Calculated properties

1. thortveitite-type In2O7Si2, [100] axis strained uniaxially by +2.4%: DFT (PBEsol) electron band mass 0.35 m_e
2. TiSiC2 (space group P3m1): revPBE electron band mass 0.26 m_e
3. Na5RbS6 (space group Amm2, #38), biaxially strained by -1.5% in the (010) plane: DFT (PBEsol) electron band mass 0.32 m_e
4. Al4PAs3 (space group P3m1): DFT-LDA electron band mass 0.34 m_e
5. CdMnO3 (space group I4/mcm, #140): RPBE (remark: doubtful) electron band mass 0.46 m_e
6. Sc3Zn2InO8 (space group Cm), +1% biaxial strain in the (010) plane: DFT (PBE) electron band mass 0.33 m_e
7. Ge3O8Si (space group Cmmm, #65), biaxially strained by +0.5% in the (001) plane: DFT (PBE) electron band mass 0.25 m_e
8. CuO6Pb2Te (space group I4/m, #87), biaxially strained by -1% in the (001) plane: r²SCAN+rVV10 electron band mass 1.66 m_e
9. HfO6Pb2Zr (space group P4/mmm, #123): mBJ (remark: doubtful) electron band mass 0.34 m_e
10. GeO4Si (space group Cc, #9): revTPSS electron band mass 0.55 m_e
11. InN4Sc2Y (space group R3m, #160), (0001)-plane biaxial strain: -3.6%, cell clamped out of plane: DFT (PBEsol) electron band mass 0.36 m_e
12. GaTe, sheet, +1% biaxial strain in its plane: DFT-LDA electron band mass 0.26 m_e
13. FeO3Sb (space group R3m, #160): DFT (r2SCAN) electron band mass 2.77 m_e
14. Mo2S3Se (space group P-3m1, #164), shear strain of +3% between the [1-100] and [11-20] directions: PBE+D3(BJ) (remark: doubtful) electron band mass 0.71 m_e
15. Pt4S7Se, ultrathin sheet: DFT (r2SCAN) electron band mass 0.91 m_e
16. AlB5P6 (space group P-62m, #189): PBE+D3(BJ) (remark: doubtful) electron band mass 0.28 m_e
17. Al2Ga3N5 (space group R3m, #160): DFT (PBEsol) electron band mass 0.22 m_e
18. Sc2LuAlO6 (space group P-6m2): DFT (PBEsol) electron band mass 0.59 m_e
19. Mg3SSe5Zn3 (space group Cm, #8): DFT (r2SCAN) electron band mass 0.17 m_e
20. O6Si2Ti (space group C2, #5): DFT (PBE) (remark: doubtful) electron band mass 5.11 m_e
21. In2GaAl2N5 (space group R3m): DFT (PBEsol) electron band mass 0.13 m_e
22. GaPO4 (space group C2221), -1.6% uniaxial strain along [010]: DFT-LDA electron band mass 0.55 m_e
23. GeO6Si2 (space group C2, #5): DFT (PBEsol) electron band mass 0.52 m_e
24. GeSi (space group Imm2, #44), +1.6% [100] uniaxial strain, lateral dimensions fixed: DFT (PBEsol) (remark: doubtful: the gap is so narrow that the bands may be inverted) electron band mass 0.27 m_e